Simulation summary

monoclinic LaNiZn (C2/m); r2SCAN meta-GGA; zz component of the La electric-field-gradient tensor in its principal axis system 5.98 ×10²¹ V/m²; η of the EFG at La 0.85; size of the La NMR quadrupolar coupling CQ 29.8 MHz; highest-frequency La NQR line 5.89 MHz; zz component of the Ni electric-field-gradient tensor in its principal axis system 6.16 ×10²¹ V/m²; η of the EFG at Ni 0.51
orthorhombic Bi2CuSbS5 (Cmc2_1); r2SCAN meta-GGA; zz component of the Cu electric-field-gradient tensor in its principal axis system -2.39 ×10²¹ V/m²; η of the EFG at Cu 0.16; size of the Cu NMR quadrupolar coupling CQ 12.7 MHz; highest-frequency Cu NQR line 6.38 MHz; zz component of the Sb electric-field-gradient tensor in its principal axis system -11.9 ×10²¹ V/m²; η of the EFG at Sb 0.04
cubic PtRh5Se8 (F-43m); r2SCAN meta-GGA; zz component of the Pt electric-field-gradient tensor in its principal axis system 0.00 ×10²¹ V/m²
LaAl2 (P6/mmm); r2SCAN meta-GGA; zz component of the La electric-field-gradient tensor in its principal axis system 2.35 ×10²¹ V/m²; η of the EFG at La 0.00; size of the La NMR quadrupolar coupling CQ 11.7 MHz; highest-frequency La NQR line 2.51 MHz; zz component of the Al electric-field-gradient tensor in its principal axis system 0.75 ×10²¹ V/m²; η of the EFG at Al 0.00
tetragonal SrPd4Sn2 (I4/mcm); r2SCAN meta-GGA; zz component of the Sr electric-field-gradient tensor in its principal axis system 10.6 ×10²¹ V/m²; η of the EFG at Sr 0.00; size of the Sr NMR quadrupolar coupling CQ 78.1 MHz; highest-frequency Sr NQR line 13.0 MHz; zz component of the Pd electric-field-gradient tensor in its principal axis system -5.52 ×10²¹ V/m²; η of the EFG at Pd 0.98
tetragonal MnAg2Au (I4/mmm); r2SCAN meta-GGA; zz component of the Mn electric-field-gradient tensor in its principal axis system 1.43 ×10²¹ V/m²; η of the EFG at Mn 0.02; size of the Mn NMR quadrupolar coupling CQ 11.4 MHz; highest-frequency Mn NQR line 3.42 MHz; zz component of the Ag electric-field-gradient tensor in its principal axis system -1.40 ×10²¹ V/m²; η of the EFG at Ag 0.35
Ti10GeBi6 (P-31m); r2SCAN meta-GGA; zz component of the Ge electric-field-gradient tensor in its principal axis system -3.18 ×10²¹ V/m²; η of the EFG at Ge 0.00; size of the Ge NMR quadrupolar coupling CQ 15.1 MHz; highest-frequency Ge NQR line 2.51 MHz; zz component of the Bi electric-field-gradient tensor in its principal axis system 21.8 ×10²¹ V/m²; η of the EFG at Bi 0.97
CaCuScTeSe2 (Cmcm); r2SCAN meta-GGA; zz component of the Te electric-field-gradient tensor in its principal axis system 7.90 ×10²¹ V/m²; η of the EFG at Te 0.22; zz component of the Se electric-field-gradient tensor in its principal axis system 6.60 ×10²¹ V/m²; η of the EFG at Se 0.55
tetragonal Rh4CuZn3 (I4/mmm); r2SCAN meta-GGA; zz component of the Rh electric-field-gradient tensor in its principal axis system 0.94 ×10²¹ V/m²; η of the EFG at Rh 0.92; zz component of the Cu electric-field-gradient tensor in its principal axis system -0.09 ×10²¹ V/m²; η of the EFG at Cu 0.00; size of the Cu NMR quadrupolar coupling CQ 0.492 MHz; highest-frequency Cu NQR line 0.246 MHz
orthorhombic TlPuTeO6 (Ima2); r2SCAN+U; zz component of the Tl electric-field-gradient tensor in its principal axis system 8.89 ×10²¹ V/m²; η of the EFG at Tl 0.33; zz component of the Te electric-field-gradient tensor in its principal axis system 13.3 ×10²¹ V/m²; η of the EFG at Te 0.17
tetragonal SrCa2MgPd (P4/mmm); r2SCAN meta-GGA; zz component of the Sr electric-field-gradient tensor in its principal axis system -0.94 ×10²¹ V/m²; η of the EFG at Sr 0.00; size of the Sr NMR quadrupolar coupling CQ 6.93 MHz; highest-frequency Sr NQR line 1.16 MHz; zz component of the Ca electric-field-gradient tensor in its principal axis system -3.90 ×10²¹ V/m²; η of the EFG at Ca 0.09
cubic Hf6Ni7Ga16 (Fm-3m); r2SCAN meta-GGA; zz component of the Hf electric-field-gradient tensor in its principal axis system 8.98 ×10²¹ V/m²; η of the EFG at Hf 0.00; size of the Hf NMR quadrupolar coupling CQ 732 MHz; highest-frequency Hf NQR line 157 MHz
cubic Ba2MgRhO6 (Fm-3m); r2SCAN meta-GGA; zz component of the Ba electric-field-gradient tensor in its principal axis system 0.71 ×10²¹ V/m²; η of the EFG at Ba 0.00; size of the Ba NMR quadrupolar coupling CQ 4.05 MHz; highest-frequency Ba NQR line 2.03 MHz; zz component of the Mg electric-field-gradient tensor in its principal axis system 0.00 ×10²¹ V/m²; zz component of the Rh electric-field-gradient tensor in its principal axis system -0.015 ×10²¹ V/m²
monoclinic C15H11ClO4 (P2_1); r2SCAN+rVV10; zz component of the Cl electric-field-gradient tensor in its principal axis system 34.9 ×10²¹ V/m²; η of the EFG at Cl 0.16; size of the Cl NMR quadrupolar coupling CQ 69.0 MHz; highest-frequency Cl NQR line 34.6 MHz
rhombohedral K2AgSn3S8 (R3m); r2SCAN+rVV10; zz component of the Ag electric-field-gradient tensor in its principal axis system -0.79 ×10²¹ V/m²; η of the EFG at Ag 0.00; zz component of the Sn electric-field-gradient tensor in its principal axis system 4.99 ×10²¹ V/m²; η of the EFG at Sn 0.07
orthorhombic LiTl2GeCl5 (Cmc2_1); r2SCAN+rVV10; zz component of the Li electric-field-gradient tensor in its principal axis system 0.098 ×10²¹ V/m²; η of the EFG at Li 0.15; size of the Li NMR quadrupolar coupling CQ 0.094 MHz; highest-frequency Li NQR line 0.047 MHz; zz component of the Ge electric-field-gradient tensor in its principal axis system -6.35 ×10²¹ V/m²; η of the EFG at Ge 0.28
rhombohedral MgCdBr4 (R-3m); r2SCAN+rVV10; zz component of the Mg electric-field-gradient tensor in its principal axis system 0.23 ×10²¹ V/m²; η of the EFG at Mg 0.00; size of the Mg NMR quadrupolar coupling CQ 1.11 MHz; highest-frequency Mg NQR line 0.333 MHz; zz component of the Cd electric-field-gradient tensor in its principal axis system -0.23 ×10²¹ V/m²; η of the EFG at Cd 0.00
orthorhombic Eu(BF4)Cl (Pmn2_1); r2SCAN meta-GGA; zz component of the Eu electric-field-gradient tensor in its principal axis system -4.51 ×10²¹ V/m²; η of the EFG at Eu 0.19; size of the Eu NMR quadrupolar coupling CQ 98.5 MHz; highest-frequency Eu NQR line 29.3 MHz; zz component of the B electric-field-gradient tensor in its principal axis system -0.24 ×10²¹ V/m²; η of the EFG at B 0.74
triclinic LaAg2ZnF8 (P-1); r2SCAN meta-GGA; zz component of the Ag electric-field-gradient tensor in its principal axis system 6.83 ×10²¹ V/m²; η of the EFG at Ag 0.95; zz component of the La electric-field-gradient tensor in its principal axis system -12.0 ×10²¹ V/m²; η of the EFG at La 0.99; size of the La NMR quadrupolar coupling CQ 59.5 MHz; highest-frequency La NQR line 11.4 MHz
orthorhombic Sc7In3N2 (Cmmm); r2SCAN meta-GGA; zz component of the N electric-field-gradient tensor in its principal axis system -0.84 ×10²¹ V/m²; η of the EFG at N 0.15; size of the N NMR quadrupolar coupling CQ 0.413 MHz; highest-frequency N NQR line 0.325 MHz
hexagonal La3NiIn5 (P-62m); r2SCAN meta-GGA; zz component of the La electric-field-gradient tensor in its principal axis system -6.56 ×10²¹ V/m²; η of the EFG at La 0.16; size of the La NMR quadrupolar coupling CQ 32.7 MHz; highest-frequency La NQR line 6.99 MHz; zz component of the Ni electric-field-gradient tensor in its principal axis system 2.96 ×10²¹ V/m²; η of the EFG at Ni 0.00
Y2TiRh4As3 (P-4m2); r2SCAN meta-GGA; zz component of the Y electric-field-gradient tensor in its principal axis system -2.28 ×10²¹ V/m²; η of the EFG at Y 0.07; zz component of the Ti electric-field-gradient tensor in its principal axis system 0.37 ×10²¹ V/m²; η of the EFG at Ti 0.00; size of the Ti NMR quadrupolar coupling CQ 2.22 MHz; highest-frequency Ti NQR line 0.475 MHz
orthorhombic BaSrAgIn (Amm2); r2SCAN meta-GGA; zz component of the Ba electric-field-gradient tensor in its principal axis system 3.88 ×10²¹ V/m²; η of the EFG at Ba 0.61; size of the Ba NMR quadrupolar coupling CQ 22.1 MHz; highest-frequency Ba NQR line 11.7 MHz; zz component of the Sr electric-field-gradient tensor in its principal axis system 5.20 ×10²¹ V/m²; η of the EFG at Sr 0.21
tetragonal Nb2Ni2Pd (P4/mbm); r2SCAN meta-GGA; zz component of the Nb electric-field-gradient tensor in its principal axis system -4.74 ×10²¹ V/m²; η of the EFG at Nb 0.28; size of the Nb NMR quadrupolar coupling CQ 36.7 MHz; highest-frequency Nb NQR line 6.08 MHz; zz component of the Ni electric-field-gradient tensor in its principal axis system 4.08 ×10²¹ V/m²; η of the EFG at Ni 0.39